DFT results

HSE06 ΔSCF on r²SCAN+rVV10 geometries gives a surface Si atom (bonded to 3 Si, and to F of the adsorbate; 2.1 Å below the adsorbate-free surface's top heavy atom) beside reacted ClF3 (split into Cl (on Si), 2 × F (on Si) and Cl2FSi (with Cl2Si from the slab, with no bond to the surface)) on (111) face of silicon whose topmost atoms each carry a single chlorine atom (adsorption density 0.87 nm⁻²) (remark: other products may be lower) a Si 2p3/2 BE (vs. E_vac of the adsorbate-free surface, one-point calibration to experiment) of 106.11 eV and a Si 2p3/2 core-level shift with respect to the substrate line of 0.88 eV.

PBEsol ΔSCF on r²SCAN+rVV10 geometries gives a Si atom (bonded to 4 O, and to N of the surface) of intact adsorbed Si(OEt)4 on pristine (0001) facet of β-phase Si3N4 (adsorption density 0.67 nm⁻²) (remark: its lab check passed, but had no case like this; the surface is metastable, as it has a lower form; partly dissociated, with a bond stretched by over 18%) a Si 2p3/2 BE (vs. E_vac of the adsorbate-free surface, one-point calibration to experiment) of 108.41 eV and a Si 2p3/2 core-level shift with respect to the substrate line of 1.68 eV.